Calculated properties

GGA-PBEsol predicts that Co4SiGe3 (Pm) has a density of states within about 0.2 eV of the Fermi energy of 0.775 states/eV per atom.
SevenNet-0 (machine-learned potential) predicts that Sn3SiO8 (R-3) has a mean atomic volume of 10.5 Å³/atom.
PET-OMat-S (machine-learned potential) gives CuNi3 (I4/mmm) a mean atomic volume of 11.0 Å³/atom.
PET-OMat-S (machine-learned potential) gives CuTiSn (P63mc) a mean atomic volume of 17.1 Å³/atom.
PBE+D3(BJ) gives ReTiS2Se2 (Pm) (under biaxial strain of -2% in the (001) plane) a density of states within about 0.4 eV of the Fermi energy of 0.434 states/eV per atom, an elastic strain energy of 8.860 meV/atom and a mean in-plane stress σ∥ (positive = tensile) of -3.692 GPa.
GGA-PBE predicts that an atomically thin sheet of MoWTe4 has a density of states within about 0.2 eV of the Fermi energy of 0.185 states/eV per atom.
GGA-PBEsol gives GaAlCO (P3m1) (+3.6% uniaxial strain along [0001]) a mean atomic volume of 12.0 Å³/atom.
PBE+D3(BJ) predicts that SnZrSe3Te (P3m1) has a mean atomic volume of 26.1 Å³/atom.
PW91 gives LiSbCr4O8 (Imm2) a largest local magnetic moment (spin contribution) of 2.686 Bohr magnetons.
GGA-PBEsol predicts that face-centered cubic molybdenum (remark: doubtful: the cell is unstable against strain in DFT) has an elastic stiffness constant C11 of 128.2 GPa, an elastic stiffness constant C12 of 317.8 GPa and an elastic stiffness constant C44 of 0.33 GPa.
r2SCAN meta-GGA predicts that IrTi3Si4 (Pm) ((001) plane strained biaxially by +1.6%, remaining dimensions unchanged) has a density of states within about 0.2 eV of the Fermi energy of 0.488 states/eV per atom, an elastic strain energy of 8.471 meV/atom and a mean in-plane stress σ∥ (positive = tensile) of 6.037 GPa.
DFT-LDA gives MnFePtNi (Cmmm) (at 3 GPa) a degree of spin polarisation around EF of -2.52 % and a largest local magnetic moment (spin contribution) of 2.325 Bohr magnetons.